Calculations on the S(N)-B(Al) complex in w-AlN (charge +1, Cs symmetry, atom: the defect's B, with 3 N and 1 S as neighbours) with RPBE at r2SCAN's lattice yield an Einstein frequency along the stiffest axis (all other atoms fixed) of 693 1/cm.
With r2SCAN, we obtain for the Mg(Hf)-C(O) complex in HfZrO4 [Pc] (polar orthorhombic phase, Hf and Zr in alternate (001) planes, charge -1, at a 3-fold site of O, C1 symmetry, atom: the defect's C, with 1 O, 1 Hf, 1 Mg and 2 Zr as neighbours) an Einstein frequency along the stiffest axis (all other atoms fixed) of 820 1/cm, a ν̃_E (intermediate-stiffness axis, all other atoms fixed) of 544 1/cm and a lowest vibrational wavenumber from the single-atom partial Hessian (all other atoms frozen) of 431 1/cm.
Calculations on the C(i)-C(i) complex in diamond (C) (charge 0, C1 symmetry, atom: the defect's C with the shorter distance to its nearest C, with 3 C as neighbours) with r2SCAN (remark: the defect has a further local mode, which wasn't calculated) yield an Einstein frequency along the stiffest axis (all other atoms fixed) of 1577 1/cm, a ν̃_E (intermediate-stiffness axis, all other atoms fixed) of 1462 1/cm and a lowest vibrational wavenumber from the single-atom partial Hessian (all other atoms frozen) of 708 1/cm.
With r2SCAN, we obtain for Ag on Cd's site next to interstitial H in zinc-blende CdTe [F-43m] (charge 0, C3v symmetry, atom: the defect's H, with 1 Te and 1 Ag as neighbours) an Einstein frequency along the stiffest axis (all other atoms fixed) of 1739 1/cm, a ν̃_E (intermediate-stiffness axis, all other atoms fixed) of 398 1/cm and a lowest vibrational wavenumber from the single-atom partial Hessian (all other atoms frozen) of 384 1/cm.
Calculations on the Si(B)-O(N) complex in c-BN (charge 0, Cs symmetry, atom: the defect's Si, with 1 O, 3 N and 1 B as neighbours) with r2SCAN yield an Einstein frequency along the stiffest axis (all other atoms fixed) of 669 1/cm, a ν̃_E (intermediate-stiffness axis, all other atoms fixed) of 646 1/cm and a lowest vibrational wavenumber from the single-atom partial Hessian (all other atoms frozen) of 499 1/cm.
Calculations on the Cl(C)-C(Si) complex in 4H-SiC (4H polytype, charge 0, Cs symmetry, atom: the defect's C, with 3 C as neighbours) with PBEsol at r2SCAN's lattice yield an Einstein frequency along the stiffest axis (all other atoms fixed) of 788 1/cm.
With r2SCAN, we obtain for a Li(i) center in wurtzite ZnO (charge +1, C3v symmetry, atom: the defect's Li, with 3 O and 6 Zn as neighbours) an Einstein frequency along the stiffest axis (all other atoms fixed) of 501 1/cm, a ν̃_E (intermediate-stiffness axis, all other atoms fixed) of 491 1/cm and a lowest vibrational wavenumber from the single-atom partial Hessian (all other atoms frozen) of 397 1/cm.